## hexagonal CaCuSb (P63/mmc)
r²SCAN results
lowest optical phonon at the zone centre (negative if imaginary): 56.86 cm⁻¹

## CaPd2SiAs (I4mm)
GGA-PBEsol results
lowest optical phonon at the zone centre (negative if imaginary): 95.63 cm⁻¹
resistivity from phonons at 300 K (in the basal plane): 42.17 μΩ cm
resistivity from phonons at 300 K (along c): 16.16 μΩ cm
electron-phonon coupling constant λ: 0.497
electrons' mean free path at 300 K: 5.613 nm

## tetragonal K2InH5 (P4/mmm)
vdW-DF3-opt1 results
lowest optical phonon at the zone centre (negative if imaginary): 69.33 cm⁻¹

## Cu4SiGeSe6 (Cm)
GGA-PBEsol results
lowest optical phonon at the zone centre (negative if imaginary): 49.65 cm⁻¹